According to rev-vdW-DF2//r2SCAN+rVV10, the reaction Cl(g) + H* → HCl(g) (abstraction by a radical) at a surface Ge atom on Ge(111) surface with H termination (1.25 nm² surface cell) (remark: r2SCAN+rVV10 missed its lab check on barriers) has an activation barrier (from the adsorbed state) of 0.34 eV, a transition-state energy (relative to the separated reactants) of -1.54 eV and a reverse barrier (from the adsorbed products) of 0.53 eV. According to r²SCAN, interstitial H in amorphous InGaZnO4 of low density (5.24 g/cm³) (charge -1, with H bonded to In at 1.86 Å, In at 2.09 Å, and 2.53 Å from the nearest O) (remark: a learned potential made the glass; this method's wavenumbers just missed their lab check) has a highest harmonic wavenumber of H of 1431 cm-1 and a Bader charge of H of -0.45 e.